Computed values

formula & space group & case & theory & remark & result \\
\hline
hydroxylated m-ZrO$_2$($\bar{1}$11) at a bridging OH coverage of 4.5 nm⁻² & - & intact adsorbed HF, coverage 0.75 per nm² & r2SCAN on r2SCAN+rVV10 geometries & at best metastable, as a reacted form is lower & change in the vacuum energy level from the adsorbate-free to the adsorbate-covered surface -0.04 eV \\
the reaction CH3CH(CH3)OH* → CH3C(CH3)OH* + H* on Ru(0001) precovered with 1.3 dmbd per nm² & - & 1.59 nm² cell, dmbd: 2,3-dimethylbutadiene & rev-vdW-DF2 & this method missed its lab check on clean surfaces' barriers; the clean surface's cell may differ in width & difference in gas-referenced transition-state energy between the covered and clean surfaces (covered − clean) 0.12 eV \\
amorphous In-Ga oxide (In:Ga = 1:1) & - & O atom (neighbours Ga at 1.96 Å (which has 4 O), Ga at 2.00 Å (4 O), In at 2.15 Å (5 O), In at 2.23 Å (6 O); 2.98 Å from the defect) at an O vacancy (charge +2; the missing O was bonded to 1 In and 2 Ga; nearest metals In at 2.2 Å, Ga at 2.4 Å, Ga at 2.8 Å, In at 2.9 Å and In at 3.4 Å) & r2SCAN with a full core hole & such values missed their lab check; a learned potential made the glass; includes a lasting rearrangement of the glass & O K-edge XAS onset shift vs. the same atom in the defect-free structure 0.46 eV; shift in the center of gravity of the O K-edge absorption relative to the same atom without the defect 0.14 eV \\
Σ5 (210)[001] symmetric tilt grain boundary in CsCl-type NiAl & - & pulled along its normal at 0 K with the lateral lattice held, 88-site bicrystal 5.7 Å across at its narrowest with boundaries 14 Å apart, 450 eV cutoff, strain counted from the clean bicrystal's length, tension positive & DFT-r2SCAN & not fully relaxed & normal traction at 13.5% strain 12.6 GPa; normal traction at 15% strain 12.7 GPa; normal traction at 18% strain 12.8 GPa; normal traction at 21% strain 10.4 GPa \\
underdense amorphous InGaZnO$_4$ of density 5.53 g/cm³ & - & O atom (bonded to 2 In and 2 Ga; 2.74 Å from the defect) at an O vacancy with one H 3.2 Å away (charge -1; as H on metal; the missing O was bonded to 3 In and 1 Ga; the metals nearest to the vacant site are Zn at 1.4 Å, In at 1.8 Å, In at 2.3 Å, Ga at 3.0 Å and Ga at 3.5 Å) & LAK on r2SCAN geometries & such values missed their lab check; a learned potential made the glass; metals trap two of the electrons, and in HSE06 such forms are almost never as stable as charge +1; includes a lasting rearrangement of the glass; the sign means little, as η is near 1 & ¹⁷O quadrupole coupling constant (C_Q) -3.08 MHz \\
MoP (molybdenum phosphide) & P$\bar{6}$m2 & Os diffusing by the vacancy mechanism, on P's site, paired with a vacancy of P, rich limits set by the pure elements or spontaneous vacancies, ignoring other compounds & RPBE on r2SCAN geometries & the same calculation in r2SCAN missed its lab check; an upper bound; diffusion in real samples may be far faster & activation energy of diffusion with equilibrium vacancies, Mo-rich 2.76 eV; activation energy of diffusion with equilibrium vacancies, P-rich 4.01 eV \\
CoCp(CO)2 adsorbed on hydroxylated β-Ga2O3(010), with 5.8 terminal OH and 5.8 bridging OH per nm² & - & coverage 0.73 per nm², intact & RPBE-D3//r2SCAN+rVV10 & not checked against measurements & adsorption energy (negative if bound) -0.68 eV \\
lanthanum in place of an copper atom in amorphous Cu$_{50}$Zr$_{50}$ & - & mean over sites & DFT-r2SCAN & a learned potential made the glass & magnetic moment of the lanthanum atom, m(La) 0 Bohr magnetons; d$_{NN}$ of La 2.77 Å \\
hydroxylated α-cristobalite SiO$_2$(101) with 4.9 single silanols per nm² & - & reaction O-Mo(NtBu)2(NMe2)* → O-Mo(NtBu)(NMe2)(NH)* + Me2C=CH2 (alkene elimination; following O-H* + Mo(NtBu)2(NMe2)2 → O-Mo(NtBu)2(NMe2)* + HNMe2; the grafted Mo is bonded to one O of the surface), 1.63 nm² cell & ωB97M-V//r2SCAN+rVV10 & not checked against measurements; a lower path may exist; the path ends above the lowest product, and the step's own rise may be far lower & overall reaction barrier, maximum energy rise from any state to a subsequent state, including product desorption 2.39 eV \\
ScN (scandium nitride) & Fm$\bar{3}$m & in tension along [110], other stresses relaxed & DFT-r2SCAN & not checked against measurements; in r2SCAN an instability sets in before the peak & engineering strain at the peak of the tensile stress–strain curve 30 % \\
amorphous In-Ga-Zn oxide (In:Ga:Zn = 3:1:1) & - & O atom (bonded to 2 In and 1 Ga; 2.72 Å from the defect) at an O vacancy with one H 2.8 Å away (charge -1; as H on metal; the missing O was bonded to 3 In and 1 Ga; the metals nearest to the vacant site are Ga at 1.4 Å, In at 2.0 Å, In at 2.5 Å, In at 3.6 Å and Ga at 3.9 Å) & HSE06 on r2SCAN geometries & such values missed their lab check; a learned potential made the glass; metals trap two of the electrons, and in HSE06 such forms are almost never as stable as charge +1 & ¹⁷O quadrupole coupling constant (C_Q) 3.84 MHz \\
4H-SiC & P6$_3$mc & Cl–F complex (Cl$_{\mathrm{C}}$–F$_{\mathrm{i}}$), on the quasi-cubic site of C, net spin 0 μB at charge +2 and 1 μB at charge +1 & DD-r2SCAN & - & (2+/+) CTL above the VBM 2.37 eV; (2+/+) CTL below the CBM 1.14 eV \\